Simulation summary

[r2SCAN+rVV10] monoclinic Pt3Si(11-1)/tetragonal TaO2(100) interface: separation work = 2.10 J m⁻², shortest interatomic distance across the interface = 1.70 Å, contact potential difference Φ(Pt3Si) − Φ(TaO2) = 0.928 eV
[HSE06 with r2SCAN's spin-orbit shift] monolayer PtSeTe stacked on monolayer HfNBr: calculated bandgap of HfNBr = 2.97 eV, calculated bandgap of PtSeTe = 1.13 eV
[HSE06] Sc2WO6 (P321): calculated band gap E_g = 4.55 eV
[HSE06+SOC] ZnCdSe (Zn content 43.75%)/Zn0.4375Cd0.3125Mg0.25Se0.5625Te0.4375 heterostructure on InP(001): conduction band step from Zn0.4375Cd0.5625Se to Zn0.4375Cd0.3125Mg0.25Se0.5625Te0.4375 = 0.559 eV, valence band step from Zn0.4375Cd0.3125Mg0.25Se0.5625Te0.4375 to Zn0.4375Cd0.5625Se = -0.479 eV, calculated bandgap of Zn0.4375Cd0.5625Se = 1.68 eV, calculated bandgap of Zn0.4375Cd0.3125Mg0.25Se0.5625Te0.4375 = 1.76 eV
[r2SCAN+rVV10 with HSE06 band edges] rhombohedral RbErO2(10-14) on top of cubic Si(111) (remark: 4f levels left out): valence band step from Si to RbErO2 = -3.90 eV, conduction band step from Si to RbErO2 = 0.0710 eV
[r2SCAN+rVV10 with HSE06 band edges] cubic ZrB12(111)/trigonal Mg4Ta2O9(0001) (remark: this method failed a lab check: a barrier's change between two metals on one substrate): electron barrier height = 2.37 eV, hole barrier height = 3.52 eV
[r2SCAN+rVV10 with HSE06 band edges] tetragonal SnO(001) on top of orthorhombic InPO4(011): valence band step from InPO4 to SnO = 3.83 eV, conduction band step from InPO4 to SnO = -0.452 eV
[r2SCAN] FeCo3Al2 (P4/mmm): bulk elastic modulus = 189 GPa